Computed values

An O atom (bonded to 1 In, 1 Ga and 1 Zn at 1.82 to 2.13 Å) in a-InGaZnO (In:Ga:Zn = 2:3:1) (melt-quench model no. 2, without defects) was studied in r2SCAN (remark: such values missed their lab check; a learned potential made the glass), where its ¹⁷O quadrupolar coupling constant C_Q equals 3.97 MHz and its ηQ equals 0.74.

Within LAK on r2SCAN geometries, an O atom (bonded to 4 In; 2.93 Å from the defect) at an O vacancy holding two H (charge 0; as two H on metals; the missing O was bonded to 3 In and 1 Zn; nearest metals In at 1.9 Å, In at 2.5 Å, In at 2.5 Å, Zn at 2.6 Å and In at 3.6 Å) in a-InGaZnO (In:Ga:Zn = 5:1:3) (remark: such values missed their lab check; a learned potential made the glass) is found to have a ¹⁷O quadrupolar coupling constant C_Q of -1.69 MHz.

An O atom (bonded to 2 In and 2 Zn; 3.57 Å from the defect) at an O vacancy holding one H (charge +1; as H on metal; the missing O was bonded to 1 In and 3 Zn; nearest metals In at 2.0 Å, Zn at 2.1 Å, Zn at 2.2 Å, Zn at 2.7 Å and Zn at 3.2 Å) in a-InGaZnO (In:Ga:Zn = 3:1:1) was studied in HSE06 on r2SCAN geometries (remark: such values missed their lab check; a learned potential made the glass; the sign means little, as η is near 1), where its ¹⁷O quadrupolar coupling constant C_Q equals -1.49 MHz.

Within HSE06 on r2SCAN geometries, an O atom (bonded to 2 In and 2 Ga at 1.83 to 2.54 Å) in a-In-Ga-O (cation ratio In:Ga = 1:5) (melt-quench model no. 1, without defects) (remark: such values missed their lab check; a learned potential made the glass) is found to have a ¹⁷O quadrupolar coupling constant C_Q of -3.40 MHz.

Within HSE06 on r2SCAN geometries, an O atom (bonded to 1 In, 1 Ga and 1 Zn; 1.62 Å from the defect) at an O vacancy holding two H (charge +2; as one H on metal and a hydroxyl; the missing O was bonded to 2 In, 1 Ga and 1 Zn; nearest metals In at 2.0 Å, In at 2.2 Å, Ga at 2.2 Å, Zn at 2.9 Å and Ga at 3.4 Å) in a-InGaZnO (In:Ga:Zn = 3:1:2) (remark: such values missed their lab check; a learned potential made the glass) is found to have a ¹⁷O quadrupolar coupling constant C_Q of 3.35 MHz.

Within LAK on r2SCAN geometries, an O atom (bonded to 3 Ga; 2.32 Å from the defect) at interstitial H (charge +1; as a hydroxyl; nearest metals Ga at 2.4 Å, Ga at 2.6 Å, Ga at 2.6 Å, Ga at 3.1 Å and Ga at 3.4 Å) in amorphous Ga2O3 (remark: such values missed their lab check; a learned potential made the glass; includes a lasting rearrangement of the glass) is found to have a ¹⁷O quadrupolar coupling constant C_Q of 5.41 MHz.

Within HSE06 on r2SCAN geometries, an O atom (bonded to 1 In and 2 Ga at 1.82 to 2.21 Å) in amorphous In-Ga-Zn oxide (In:Ga:Zn = 2:1:1) (defect-free, quenched sample 1) (remark: such values missed their lab check; a learned potential made the glass) is found to have a ¹⁷O quadrupolar coupling constant C_Q of 5.23 MHz.

Within r2SCAN, an O atom (bonded to 2 In and 2 Zn; 3.34 Å from the defect) at interstitial H (charge +1; as a hydroxyl; nearest metals Zn at 2.6 Å, In at 2.6 Å, In at 2.8 Å, Zn at 2.8 Å and Ga at 3.0 Å) in a-InGaZnO (In:Ga:Zn = 1:1:2) (remark: such values missed their lab check; a learned potential made the glass; the sign means little, as η is near 1) is found to have a ¹⁷O quadrupolar coupling constant C_Q of -3.68 MHz and a ηQ of 0.96.

An O atom (bonded to 1 In and 2 Ga; 2.97 Å from the defect) at an O vacancy holding two H (charge +2; as one H on metal and a hydroxyl; the missing O was bonded to 2 In, 1 Ga and 1 Zn; nearest metals Ga at 1.9 Å, Zn at 2.1 Å, In at 2.3 Å, In at 2.5 Å and Zn at 3.3 Å) in amorphous InGaZnO₄ cooled from the melt at 3 K/ps was studied in HSE06 on r2SCAN geometries (remark: such values missed their lab check; a learned potential made the glass), where its ¹⁷O quadrupolar coupling constant C_Q equals 4.85 MHz.

Within r2SCAN with semicore states, an O atom (bonded to 4 In at 2.11 to 2.59 Å) (the higher in coupling of 2 such) in a-In₂O₃ (melt-quench model no. 4, without defects) (remark: such values missed their lab check; a learned potential made the glass) is found to have a ¹⁷O quadrupolar coupling constant C_Q of 3.76 MHz.

Within r2SCAN, an O atom (bonded to 3 Ga at 1.85 to 1.89 Å) (the higher in coupling of 2 such) in amorphous Ga-Zn oxide (Ga:Zn = 1:1) (defect-free, quenched sample 1) (remark: such values missed their lab check; a learned potential made the glass) is found to have a ¹⁷O quadrupolar coupling constant C_Q of 5.90 MHz and a ηQ of 0.06.

Within r2SCAN, an O atom (neighbours Ga at 1.81 Å (which has 4 O), Ga at 1.85 Å (4 O), Ga at 2.17 Å (4 O); 2.59 Å from the defect) at an O vacancy holding one H (charge -1; as H on metal; the missing O was bonded to 3 Ga; nearest metals Ga at 1.4 Å, Ga at 1.6 Å, Ga at 2.2 Å, Ga at 3.4 Å and Zn at 3.4 Å) in a-Ga-Zn-O (cation ratio Ga:Zn = 2:1) (remark: such values missed their lab check; a learned potential made the glass; metals trap two of the electrons, and in HSE06 such forms are almost never as stable as charge +1) is found to have a ¹⁷O quadrupolar coupling constant C_Q of -5.57 MHz and a ηQ of 0.84.

An O atom (bonded to 3 In and 1 Zn; 3.42 Å from the defect) at an O vacancy holding one H (charge -1; as H on metal; the missing O was bonded to 3 In and 1 Zn; nearest metals Ga at 1.7 Å, In at 1.7 Å, In at 2.5 Å, In at 2.9 Å and Zn at 3.2 Å) in amorphous In-Ga-Zn oxide (In:Ga:Zn = 4:1:1) was studied in HSE06 on r2SCAN geometries (remark: such values missed their lab check; a learned potential made the glass; metals trap two of the electrons, and in HSE06 such forms are almost never as stable as charge +1), where its ¹⁷O quadrupolar coupling constant C_Q equals 2.22 MHz.

Within r2SCAN, an O atom (bonded to 2 In and 1 Zn; 3.69 Å from the defect) at interstitial H (charge -1; as a hydroxyl; nearest metals Zn at 2.7 Å, Ga at 2.7 Å, Zn at 2.7 Å, In at 2.8 Å and In at 3.0 Å) in a-InGaZnO (In:Ga:Zn = 4:2:3) (remark: such values missed their lab check; a learned potential made the glass; metals trap two of the electrons, and in HSE06 such forms are almost never as stable as charge +1; includes a lasting rearrangement of the glass) is found to have a ¹⁷O quadrupolar coupling constant C_Q of 4.64 MHz and a ηQ of 0.53.

An O atom (of a hydroxyl; neighbours Zn at 2.05 Å (which has 4 O), In at 2.15 Å (4 O), Zn at 2.24 Å (5 O); H at 0.974 Å; 0.97 Å from the defect) at interstitial H (charge -1; as a hydroxyl; nearest metals Zn at 2.4 Å, Zn at 2.5 Å, In at 2.5 Å, Zn at 2.5 Å and In at 2.9 Å) in amorphous In-Ga-Zn oxide (In:Ga:Zn = 5:1:6) was studied in LAK on r2SCAN geometries (remark: such values missed their lab check; a learned potential made the glass; metals trap two of the electrons, and in HSE06 such forms are almost never as stable as charge +1; includes a lasting rearrangement of the glass; the sign means little, as η is near 1), where its ¹⁷O quadrupolar coupling constant C_Q equals 6.04 MHz and its ηQ equals 0.97.

An O atom (bonded to 2 In and 1 Ga at 1.87 to 2.15 Å) in a-In-Ga-O (cation ratio In:Ga = 1:2) (melt-quench model no. 2, without defects) was studied in r2SCAN with semicore states (remark: such values missed their lab check; a learned potential made the glass), where its ¹⁷O quadrupolar coupling constant C_Q equals 4.15 MHz.

Within r2SCAN, an O atom (bonded to 1 In and 3 Zn; 3.90 Å from the defect) at interstitial H (charge -1; as a hydroxyl; nearest metals Zn at 2.4 Å, Zn at 2.5 Å, Ga at 2.5 Å, Ga at 2.8 Å and In at 3.2 Å) in a-InGaZnO (In:Ga:Zn = 1:1:4) (remark: such values missed their lab check; a learned potential made the glass; it may ionize in a larger cell; metals trap two of the electrons, and in HSE06 such forms are almost never as stable as charge +1; includes a lasting rearrangement of the glass) is found to have a ¹⁷O quadrupolar coupling constant C_Q of -3.27 MHz and a ηQ of 0.87.

An O atom (bonded to 4 Ga at 1.89 to 2.10 Å) in a-Ga-Zn-O (cation ratio Ga:Zn = 5:1) (melt-quench model no. 2, without defects) was studied in r2SCAN (remark: such values missed their lab check; a learned potential made the glass), where its ¹⁷O quadrupolar coupling constant C_Q equals 3.06 MHz and its ηQ equals 0.30.

Within LAK on r2SCAN geometries, an O atom (bonded to 2 Ga and 1 Zn; 2.24 Å from the defect) at interstitial H (charge +1; as a hydroxyl; nearest metals Ga at 2.4 Å, Ga at 2.4 Å, Zn at 2.4 Å, Ga at 2.7 Å and Zn at 2.8 Å) in a-InGaZnO (In:Ga:Zn = 1:2:1) (remark: such values missed their lab check; a learned potential made the glass) is found to have a ¹⁷O quadrupolar coupling constant C_Q of 4.61 MHz.

Within LAK on r2SCAN geometries, an O atom (bonded to 1 In, 1 Ga and 1 Zn; 3.16 Å from the defect) at interstitial H (charge -1; as H on metal; nearest metals Ga at 1.6 Å, Ga at 2.5 Å, Zn at 2.8 Å, Zn at 2.9 Å and Zn at 3.4 Å) in a-InGaZnO (In:Ga:Zn = 1:3:2) (remark: such values missed their lab check; a learned potential made the glass; usually not the lowest form at this charge; includes a lasting rearrangement of the glass) is found to have a ¹⁷O quadrupolar coupling constant C_Q of 5.36 MHz.

Within LAK on r2SCAN geometries, an O atom (bonded to 2 Ga and 1 Zn; 3.44 Å from the defect) at an O vacancy holding two H (charge +2; as one H on metal and a hydroxyl; the missing O was bonded to 2 Ga and 1 Zn; nearest metals Ga at 1.4 Å, Zn at 1.9 Å, Ga at 2.3 Å, Zn at 3.6 Å and Zn at 3.6 Å) in amorphous Ga-Zn oxide (Ga:Zn = 1:5) (remark: such values missed their lab check; a learned potential made the glass; includes a lasting rearrangement of the glass) is found to have a ¹⁷O quadrupolar coupling constant C_Q of 5.47 MHz.

An O atom (bonded to 3 In; to 3 In and 1 Zn without the defect; 2.07 Å from the defect) at an O vacancy (charge +2; the missing O was bonded to 4 In; nearest metals In at 2.4 Å, In at 2.4 Å, In at 2.5 Å, In at 2.7 Å and Zn at 3.0 Å) in a-In-Zn-O (cation ratio In:Zn = 1:2) was studied in LAK on r2SCAN geometries (remark: such values missed their lab check; a learned potential made the glass; the structure isn't a minimum in HSE06), where its ¹⁷O quadrupolar coupling constant C_Q equals 3.53 MHz.

Within HSE06 on r2SCAN geometries, an O atom (bonded to 2 In and 1 Ga; 3.22 Å from the defect) at an O vacancy holding two H (charge +2; as one H on metal and a hydroxyl; the missing O was bonded to 2 In, 1 Ga and 1 Zn; nearest metals Zn at 1.9 Å, In at 2.2 Å, Ga at 2.4 Å, In at 2.6 Å and Zn at 3.2 Å) in a-InGaZnO (In:Ga:Zn = 2:1:2) (remark: such values missed their lab check; a learned potential made the glass) is found to have a ¹⁷O quadrupolar coupling constant C_Q of 5.50 MHz.

Within HSE06 on r2SCAN geometries, an O atom (bonded to 2 In and 1 Ga at 1.92 to 2.12 Å) in a-InGaZnO (In:Ga:Zn = 2:2:1) (melt-quench model no. 4, without defects) (remark: such values missed their lab check; a learned potential made the glass) is found to have a ¹⁷O quadrupolar coupling constant C_Q of 3.74 MHz.

Within r2SCAN, an O atom (bonded to 2 In and 3 Zn at 2.09 to 2.37 Å) in a-In-Zn-O (cation ratio In:Zn = 2:1) (melt-quench model no. 1, without defects) (remark: such values missed their lab check; a learned potential made the glass) is found to have a ¹⁷O quadrupolar coupling constant C_Q of -1.25 MHz and a ηQ of 0.72.

An O atom (bonded to 3 In and 1 Ga; to 3 In without the defect; 3.20 Å from the defect) at an O vacancy (charge 0; the missing O was bonded to 3 In and 1 Ga; nearest metals Ga at 1.5 Å, In at 1.8 Å, In at 2.4 Å, In at 3.3 Å and Ga at 3.3 Å) in a-In-Ga-O (cation ratio In:Ga = 3:1) was studied in r2SCAN (remark: such values missed their lab check; a learned potential made the glass), where its ¹⁷O quadrupolar coupling constant C_Q equals -2.35 MHz and its ηQ equals 0.70.